Calculations on Cr$_2$Se$_3$S (Cm, no. 8) with rVV10 (remark: doubtful) yield a ΔE$_f$ of -0.5 eV/atom.

With LDA, we obtain for Ag2SiSe3 (Imm2) a ΔE$_f$ of -0.1 eV/atom.

With PBEsol, we obtain for RbCd$_4$P$_2$As (R$\bar{3}$m, no. 166) a ΔE$_f$ of -0.2 eV/atom.

Calculations on AgInSn (P6$_3$mc, no. 186) with mBEEF (remark: doubtful: it includes the strain energy of another functional's geometry) yield a ΔE$_f$ of 0.0 eV/atom.

Calculations on Au$_2$HgSiTe$_4$ (I$\bar{4}$2m, no. 121) with TPSS (remark: doubtful: it includes the strain energy of another functional's geometry) yield a ΔE$_f$ of 0.0 eV/atom.

Calculations on Ni6SnSb (P-6m2) with PBEsol yield a ΔE$_f$ of -0.2 eV/atom.

With HSE06, we obtain for Ti$_2$NbAl$_5$ (Pmmm, no. 47) a ΔE$_f$ of -0.5 eV/atom.

With r²SCAN, we obtain for Sr$_3$SSe$_2$ (P$\bar{3}$m1, no. 164) a ΔE$_f$ of -2.4 eV/atom.

With HSE06, we obtain for Sc$_2$AgF$_8$ (C2/m, no. 12) a ΔE$_f$ of -3.2 eV/atom.

With PET-OMAD-S (machine-learned potential), we obtain for Ta$_3$W$_2$ (R$\bar{3}$m, no. 166) a ΔE$_f$ of -0.1 eV/atom.

With HSE06, we obtain for YAuC$_2$ (Amm2, no. 38) (remark: doubtful: it includes the strain energy of another functional's geometry) a ΔE$_f$ of 0.3 eV/atom.

Calculations on Cu$_3$ZnGa$_2$ (P4/mmm, no. 123) with r²SCAN yield a ΔE$_f$ of 0.0 eV/atom.